DFT results

With HSE, we obtain for RbAc2GaSe5 (I4/mcm) a calculated min. direct gap of 1.69 eV, a calculated band gap with SOC of 1.69 eV, a calculated density of 6.17 g/cm^3 and a decomposition energy ΔEd (compound minus competing phases) of 49 meV/atom.